Task: estimate the HISS result for Se on Si's site next to interstitial Ni in diamond cubic Si (space group Fd-3m) (net spin 1 μB at charge +1 and 0 μB at charge 0).
Answer: ΔQ (+1/0) 1.71 amu^½ Å and largest atomic displacement between the +1 and 0 charge states 0.14 Å